Computed values

Q: What does optB86b-vdW give for Zr6Ti4MgAg intermetallic in #139?
A: The density of electronic states g(E) within roughly 0.4 eV on either side of the Fermi level is 1.193 states/eV per atom.

Q: What does DFT (LDA) give for Cu2GeSeTe2 in #36?
A: The density of electronic states g(E) within roughly 0.4 eV on either side of the Fermi level is 0.311 states/eV per atom.

Task: estimate the r2SCAN+SOC result for EuPdZnAl2 intermetallic in #42.
Answer: density of electronic states g(E) within roughly 0.4 eV on either side of the Fermi level 1.260 states/eV per atom, largest on-site spin moment 6.397 Bohr magnetons and largest orbital moment magnitude on any atom 0.455 Bohr magnetons

Q: What does EV93 give for NiBaSO in #63?
A: The density of electronic states g(E) within roughly 0.4 eV on either side of the Fermi level is 0.678 states/eV per atom.

Q: What does DFT-PBEsol give for Ti2TaW5 intermetallic in #12?
A: The density of electronic states g(E) within roughly 0.4 eV on either side of the Fermi level is 0.882 states/eV per atom, the isotropic shear modulus μ (Hill approximation) is 79.54 GPa, the aggregate Young's modulus Y (VRH) is 215.5 GPa, the highest Gamma-point phonon wavenumber of the calculated cell is 294.8 1/cm, the ΔH_mix relative to TiW3 (Immm) and TiTa3 (Immm) is 6.511 meV per atom and the isotropic Poisson ratio (VRH) is 0.354.

Task: estimate the DFT (LDA) result for Mo3NbS2Se6 in #156.
Answer: density of electronic states g(E) within roughly 0.4 eV on either side of the Fermi level 0.221 states/eV per atom

Q: What does DFT (r2SCAN) give for the titanium palladium silicide TiPd3Si8 in #221?
A: The density of electronic states g(E) within roughly 0.4 eV on either side of the Fermi level is 0.340 states/eV per atom.

Q: What does DFT (r2SCAN) give for ScTiZr6Cu4 intermetallic in #107 (+2.4% (001) biaxial strain)?
A: The density of electronic states g(E) within roughly 0.4 eV on either side of the Fermi level is 0.763 states/eV per atom, the energy difference ΔE with respect to the unstrained lattice is 9.234 meV per atom and the average of the two in-plane principal stresses (tension taken as positive) is 3.187 GPa.

Task: estimate the r2SCAN+rVV10 result for BaPtNi intermetallic in #74.
Answer: density of electronic states g(E) within roughly 0.4 eV on either side of the Fermi level 0.514 states/eV per atom

Q: What does r2SCAN+D3(BJ) give for TiSSe in #156?
A: The density of electronic states g(E) within roughly 0.4 eV on either side of the Fermi level is 0.397 states/eV per atom.

Q: What does optB88-vdW give for ordered Ta5Mo0.5W0.5 in #12?
A: The density of electronic states g(E) within roughly 0.4 eV on either side of the Fermi level is 1.138 states/eV per atom.

Task: estimate the DFT (r2SCAN) result for the barium strontium platinum iodide BaSr3Pt2I2 in #6.
Answer: density of electronic states g(E) within roughly 0.4 eV on either side of the Fermi level 0.425 states/eV per atom, isotropic shear modulus μ (Hill approximation) 14.31 GPa, aggregate Young's modulus Y (VRH) 37.18 GPa, highest Gamma-point phonon wavenumber of the calculated cell 142.0 1/cm, isotropic Poisson ratio (VRH) 0.299 and polycrystalline P-wave velocity 2.794 km/s

Task: estimate the HISS result for Au9CdIn2 intermetallic in #164.
Answer: density of electronic states g(E) within roughly 0.4 eV on either side of the Fermi level 0.239 states/eV per atom

Q: What does DFT-PBEsol give for the barium titanium sulfide Ba3Ti2S7 in #139?
A: The density of electronic states g(E) within roughly 0.4 eV on either side of the Fermi level is 0.265 states/eV per atom, the isotropic shear modulus μ (Hill approximation) is 31.63 GPa, the aggregate Young's modulus Y (VRH) is 82.21 GPa, the stiffness matrix element C11 is 124.3 GPa, the stiffness matrix element C12 is 39.84 GPa and the stiffness matrix element C13 is 42.77 GPa.

Task: estimate the rVV10 result for NbCo intermetallic in #123.
Answer: density of electronic states g(E) within roughly 0.4 eV on either side of the Fermi level 1.233 states/eV per atom

Q: What does DFT-PBEsol give for Ta2CoRh3 in P-1?
A: The density of electronic states g(E) within roughly 0.4 eV on either side of the Fermi level is 0.701 states/eV per atom, the highest Gamma-point phonon wavenumber of the calculated cell is 234.2 1/cm and the ΔH_mix relative to TaRh2 (C2/m) and TaCo2 (C2/m) is 26.53 meV per atom.

Q: What does r2SCAN+SOC give for the barium scandium phosphide BaScP in #129?
A: The density of electronic states g(E) within roughly 0.4 eV on either side of the Fermi level is 0.865 states/eV per atom.

Task: estimate the DFT-PBEsol result for the zirconium tungsten oxide ZrWO4 in #7.
Answer: density of electronic states g(E) within roughly 0.4 eV on either side of the Fermi level 0.356 states/eV per atom

Q: What does hybrid DFT (HSE06) give for the scandium gallium oxide Sc3GaO in #221?
A: The density of electronic states g(E) within roughly 0.4 eV on either side of the Fermi level is 0.516 states/eV per atom.

Task: estimate the AM05 result for Sr6Ag3AlSn2 in C2 (+2% uniaxial strain along [001]).
Answer: density of electronic states g(E) within roughly 0.4 eV on either side of the Fermi level 0.744 states/eV per atom

Task: estimate the BEEF-vdW result for the yttrium cobalt rhodium germanide Y2CoRh2Ge in #12.
Answer: density of electronic states g(E) within roughly 0.4 eV on either side of the Fermi level 0.785 states/eV per atom and highest Gamma-point phonon wavenumber of the calculated cell 276.2 1/cm

Q: What does r2SCAN+SOC give for the lanthanum zinc mercury silicide LaZn2HgSi in #42?
A: The density of electronic states g(E) within roughly 0.4 eV on either side of the Fermi level is 0.272 states/eV per atom and the ΔH_mix relative to LaZn3Si (I4mm) and LaHg3Si (I4mm) is -29.55 meV per atom.

Q: What does hybrid DFT (HSE06) give for the niobium zirconium titanium nitride Nb3ZrTi2N6 in #123?
A: The density of electronic states g(E) within roughly 0.4 eV on either side of the Fermi level is 0.365 states/eV per atom.

Q: What does r2SCAN+SOC give for Mg6La4CdAg intermetallic in #42?
A: The density of electronic states g(E) within roughly 0.4 eV on either side of the Fermi level is 0.782 states/eV per atom.

Task: estimate the DFT (r2SCAN) result for PbTe2 in I4/mcm.
Answer: density of electronic states g(E) within roughly 0.4 eV on either side of the Fermi level 0.106 states/eV per atom

Q: What does TM give for the vanadium ruthenium iridium oxide VRuIr2O8 in #71?
A: The density of electronic states g(E) within roughly 0.4 eV on either side of the Fermi level is 0.522 states/eV per atom, the spin polarization around the Fermi energy is 13.87 % and the largest on-site spin moment is 0.888 Bohr magnetons.

Q: What does DFT-PBEsol give for V2Pt3Zn in P4/mmm?
A: The density of electronic states g(E) within roughly 0.4 eV on either side of the Fermi level is 0.661 states/eV per atom.

Task: estimate the rVV10 result for SnCu2GeAs4 in #82.
Answer: density of electronic states g(E) within roughly 0.4 eV on either side of the Fermi level 0.435 states/eV per atom

Q: What does DFT-PBEsol give for BaPdZnGa in Cm?
A: The density of electronic states g(E) within roughly 0.4 eV on either side of the Fermi level is 0.598 states/eV per atom.

Task: estimate the r2SCAN+SOC result for ordered In0.5Ga0.5Sb in #129.
Answer: density of electronic states g(E) within roughly 0.4 eV on either side of the Fermi level 0.363 states/eV per atom

Q: What does DFT (LDA) give for YGa in Cmcm?
A: The density of electronic states g(E) within roughly 0.4 eV on either side of the Fermi level is 0.835 states/eV per atom.

Q: What does DFT (r2SCAN) give for Ti6Zn2Al3In in I4mm?
A: The density of electronic states g(E) within roughly 0.4 eV on either side of the Fermi level is 0.817 states/eV per atom, the highest Gamma-point phonon wavenumber of the calculated cell is 336.4 1/cm and the ΔH_mix relative to Ti3ZnAl2 (P4/mmm) and Ti3ZnIn2 (P4/mmm) is 3.404 meV per atom.